Ag1 Mg1 Sr2 (P4mm) | r2SCAN+SOC | density of states within about 0.2 eV of the Fermi level: 0.529 states/eV per atom | mean Fermi velocity: 5.146 10⁵ m/s
ZrSiC2 (Pmn21) | DFT (PBEsol) | density of states within about 0.2 eV of the Fermi level: 0.202 states/eV per atom
LaNiIn2Si (Imm2), on the lattice of LaPdIn2Si | r2SCAN meta-GGA | density of states within about 0.2 eV of the Fermi level: 0.280 states/eV per atom
WAl (P63/mmc) | HSE06 hybrid DFT | density of states within about 0.2 eV of the Fermi level: 0.424 states/eV per atom | mean Fermi velocity: 8.000 10⁵ m/s
gamma-MoC (P-6m2), +1% biaxial strain in the (0001) plane | HSE03 | density of states within about 0.2 eV of the Fermi level: 0.175 states/eV per atom | mean Fermi velocity: 6.089 10⁵ m/s | energy relative to the unstrained cell: 5.523 meV/atom | mean in-plane stress, positive in tension: 8.481 GPa
Ag1 Sn2 Te3 (Immm), +2% uniaxial strain along [010] | DFT (PBEsol) | density of states within about 0.2 eV of the Fermi level: 0.382 states/eV per atom | energy relative to the unstrained cell: 3.554 meV/atom | uniaxial stress, positive in tension: 1.936 GPa
Ca2 Ni1 Rh3 (R-3m), -2% uniaxial strain along [1-100] | r2SCAN meta-GGA | density of states within about 0.2 eV of the Fermi level: 0.820 states/eV per atom | energy relative to the unstrained cell: 3.273 meV/atom | uniaxial stress, positive in tension: -3.111 GPa
Cu1 Hf1 Sn1 (F-43m), on the lattice of HfIrSn | SCAN | density of states within about 0.2 eV of the Fermi level: 0.500 states/eV per atom | mean Fermi velocity: 5.759 10⁵ m/s
Al3 S1 Se1 (P2/m) | r2SCAN+SOC | density of states within about 0.2 eV of the Fermi level: 0.182 states/eV per atom
Ba3 Y1 (Cmmm) | MS1 | density of states within about 0.2 eV of the Fermi level: 1.272 states/eV per atom | mean Fermi velocity: 2.400 10⁵ m/s
Ca1 Co2 Ge2 (I4/mmm), on the lattice of BaCo2Ge2 | HSEsol | density of states within about 0.2 eV of the Fermi level: 0.201 states/eV per atom
In3Sb2 (P-3m1) | DFT-LDA | density of states within about 0.2 eV of the Fermi level: 0.346 states/eV per atom